Simulation summary

formula & symmetry & functional & onset of direct absorption at 1 per μm [eV] & calculated onset above band gap [eV] & onset of direct absorption at 10 per μm [eV] & direct absorption at 589 nm [per μm] & efficiency of an ideal solar cell 0.5 μm thick by direct absorption [%] \\
\hline
IrSrCsH6 & P312, #149 & r²SCAN shifted to the HSE06 gap with spin–orbit coupling & 3.88 & 0.49 & 4.89 & 0.00 & 0.4 \\
AgKCO3 & Ibca, #73 & r²SCAN shifted to the HSE06 gap & 4.72 & 0.93 & 4.91 & 0.00 & 0.0 \\